First-principles data

When Cd2InSbTe2 (Pmn21) is calculated with DD-r2SCANH with spin-orbit coupling, the bandgap difference (lowest direct − fundamental, DD-r2SCANH) is 0.00 eV.
When CoAl(BO3)2 (R32) is calculated with DD-r2SCANH, the bandgap difference (lowest direct − fundamental, DD-r2SCANH) is 0.02 eV.
When Be$_{3}$ZnSe$_{4}$ (#121) is calculated with DD-r2SCANH with spin-orbit coupling, the bandgap difference (lowest direct − fundamental, DD-r2SCANH) is 0.00 eV.
When SnHgCs$_{2}$Te$_{4}$ (#70) is calculated with DD-r2SCANH with spin-orbit coupling, the bandgap difference (lowest direct − fundamental, DD-r2SCANH) is 0.00 eV.
We ran DD-r2SCANH with spin-orbit coupling on SnGeO$_{4}$ (#65) and found that its bandgap difference (lowest direct − fundamental, DD-r2SCANH) is 0.00 eV.
When PbCs$_{2}$Si (#122) is calculated with DD-r2SCANH with spin-orbit coupling, the bandgap difference (lowest direct − fundamental, DD-r2SCANH) is 0.00 eV.
When SnSiO$_{4}$ (#141) is calculated with DD-r2SCANH with spin-orbit coupling, the bandgap difference (lowest direct − fundamental, DD-r2SCANH) is 0.00 eV.
When Pt(SO$_{4}$)$_{2}$ (platinic sulfate) (#12) is calculated with DD-r2SCANH with spin-orbit coupling, the bandgap difference (lowest direct − fundamental, DD-r2SCANH) is 0.17 eV.
When LaOS (#64) is calculated with DD-r2SCANH with spin-orbit coupling, the bandgap difference (lowest direct − fundamental, DD-r2SCANH) is 0.58 eV.
When SnAl$_{2}$ZnN$_{4}$ (#121) is calculated with DD-r2SCANH with spin-orbit coupling, the bandgap difference (lowest direct − fundamental, DD-r2SCANH) is 0.00 eV.
When tetragonal tantalum oxide phosphate is calculated with DD-r2SCANH with spin-orbit coupling, the bandgap difference (lowest direct − fundamental, DD-r2SCANH) is 0.51 eV.
We ran DD-r2SCANH with spin-orbit coupling on BeB$_{2}$Se$_{4}$ (#82) and found that its bandgap difference (lowest direct − fundamental, DD-r2SCANH) is 0.00 eV.
We ran DD-r2SCANH with spin-orbit coupling on MgBe3Te4 (Pmn21) and found that its bandgap difference (lowest direct − fundamental, DD-r2SCANH) is 0.00 eV.
When tetragonal lead titanium oxide is calculated with DD-r2SCANH with spin-orbit coupling, the bandgap difference (lowest direct − fundamental, DD-r2SCANH) is 0.80 eV.
When Y3ScO6 (Ia-3) is calculated with DD-r2SCANH with spin-orbit coupling, the bandgap difference (lowest direct − fundamental, DD-r2SCANH) is 0.00 eV.
We ran DD-r2SCANH with spin-orbit coupling on BaSb$_{2}$B$_{2}$O$_{7}$ (#155) and found that its bandgap difference (lowest direct − fundamental, DD-r2SCANH) is 0.44 eV.
When SnRb$_{2}$Cl$_{2}$F$_{2}$ (#62) is calculated with DD-r2SCANH with spin-orbit coupling, the bandgap difference (lowest direct − fundamental, DD-r2SCANH) is 0.14 eV.
When Ruddlesden-Popper Ba2ZrO4 (I4/mmm) is calculated with DD-r2SCANH with spin-orbit coupling, the bandgap difference (lowest direct − fundamental, DD-r2SCANH) is 0.16 eV.
When Na$_{2}$W$_{2}$O$_{7}$ (disodium ditungstate) (#62) is calculated with DD-r2SCANH with spin-orbit coupling, the bandgap difference (lowest direct − fundamental, DD-r2SCANH) is 0.17 eV.
When Ti$_{4}$Hg$_{3}$SrO$_{12}$ (#148) is calculated with DD-r2SCANH with spin-orbit coupling, the bandgap difference (lowest direct − fundamental, DD-r2SCANH) is 0.00 eV.
We ran DD-r2SCANH with spin-orbit coupling on WSrSiN$_{4}$ (#1) and found that its bandgap difference (lowest direct − fundamental, DD-r2SCANH) is 0.06 eV.
When In$_{2}$Sc$_{4}$O$_{9}$ (#165) is calculated with DD-r2SCANH with spin-orbit coupling, the bandgap difference (lowest direct − fundamental, DD-r2SCANH) is 0.00 eV.
We ran DD-r2SCANH with spin-orbit coupling on Na$_{3}$YBr$_{6}$ (sodium yttrium bromide) (#14) and found that its bandgap difference (lowest direct − fundamental, DD-r2SCANH) is 0.00 eV.
We ran DD-r2SCANH with spin-orbit coupling on Sn3W2O9 (P21/c) and found that its bandgap difference (lowest direct − fundamental, DD-r2SCANH) is 0.04 eV.